DFT results

LiRhSn4 in I4/mcm, r2SCAN structure by HSE06 → mean Fermi velocity vF 8.54 ×10⁵ m/s
L12 NbRh3, r2SCAN lattice parameters and atomic positions by r2SCAN + spin-orbit coupling → mean Fermi velocity vF 6.35 ×10⁵ m/s
CrB-type HfAl in Cmcm, r2SCAN structure, axes a < c < b by r2SCAN → mean Fermi velocity vF 5.99 ×10⁵ m/s
MnP-type zirconium monotelluride, r²SCAN geometry, b < c < a setting by HSE06 → mean Fermi velocity vF 3.65 ×10⁵ m/s